DFT results

When ZrCoSi(100) surface in #62 (slab thickness = 6.4 Å) is calculated with r2SCAN, the γ_surf is 2.35 J/m².